Computed values

crystal; symmetry; system; method; result
La3Hg2; I4/mmm; -; r2SCAN; lowest optical phonon at the zone centre (negative if imaginary) 28.90 cm⁻¹
Pb₂Tl₂S₃; C2/m; -2% biaxial strain in the (001) plane; rVV10; lowest optical phonon at the zone centre (negative if imaginary) 36.07 cm⁻¹
AgMgCl₃; R3̄; -; r2SCAN+D3(BJ); "lowest optical phonon at the zone centre (negative if imaginary) 39.60 cm⁻¹; mean electronic relative permittivity 3.296; long-wavelength refractive index (mean over directions) 1.815; birefringence (extraordinary less ordinary index) -0.012"
Bi₂Zr₂Sc₄ON; I4/mmm; -; PBEsol; lowest optical phonon at the zone centre (negative if imaginary) -34.07 cm⁻¹